Simulation summary

## CuBeSe2 [I-42d], uniaxial strain ε = +0.5% along [110]
PET-OMat-S (machine-learned potential) results
ΔE vs. the undeformed cell: 0.076 meV per atom
σ_uniaxial (tensile > 0): 0.278 GPa

## NbMo2Ni [R-3m]
r²SCAN results
mean density of states in a window of roughly ±0.2 eV centred on EF: 0.932 states/eV per atom
average vF: 4.104 10⁵ m/s

## CuNCO [Cmcm], under 8 GPa
TASK results
calculated Eg (direct): 2.168 eV

## Ce4CuPt3In2 [Amm2]
HSE06 results
mean density of states in a window of roughly ±0.2 eV centred on EF: 0.816 states/eV per atom

## Y8FeSb3Te4 [R-3m]
MACE-MPA-0 (machine-learned potential) results
arithmetic mean of the Voigt and Reuss shear moduli: 31.05 GPa
polycrystalline Young's modulus (Hill): 78.37 GPa
single-crystal elastic constant C11: 95.59 GPa
single-crystal elastic constant C12: 31.76 GPa
single-crystal elastic constant C13: 38.91 GPa
single-crystal elastic constant C33: 83.72 GPa

## ZrPdCuTl [F-43m]
OFR2 results
average volume per atom: 17.2 Å3/atom

## NiRe2O8 (nickel perrhenate) [P-3], ferromagnetic alignment
r²SCAN+rVV10 results
average volume per atom: 15.0 Å3/atom

## C2I4O2Pt2 [C2/c]
HSE06+D3 results
average volume per atom: 30.7 Å3/atom

## ScInTa2O8 [P2]
r²SCAN results
mean bond length between the In site and its 6 nearest neighbours: 2.168 Å

## CsKReBr6 [F-43m]
PBEsol results
remark: not the ground state
lowest optical phonon frequency at Γ (imaginary shown as negative): 15.29 1/cm

## PtPd3Ge2 [P-6m2]
PBEsol results
formation energy per atom: -0.43 eV atom⁻¹

## SrPbSSe [R3m]
r²SCAN results
remark: without LO-TO splitting
highest optical phonon frequency at Γ: 205 1/cm

## MnSe (manganese(II) selenide) [P-3m1], (0001)-plane biaxial strain: +2%, cell clamped out of plane
rev-vdW-DF2 results
maximum local spin moment: 3.756 Bohr magnetons
median photon energy of the optical transitions: 3.109 eV
ΔE vs. the undeformed cell: 4.250 meV per atom
mean biaxial stress (tension positive): 1.550 GPa

## SiP2O6F2 [P-3], +0.75% (0001) biaxial strain
rev-vdW-DF2 results
remark: doubtful
hole eff. mass (directional harmonic avg.): 2.741 mₑ

## Ta3Au [Cmmm], at 8 GPa
HSE12s results
calculated Eg: 0.00 eV
experimental value: Ta3Au (A15, Pm-3n) at ambient pressure: band gap = 0 eV (a metal, no gap)

## WCoFe6 [Fmmm]
HISS results
calculated Eg: 0.00 eV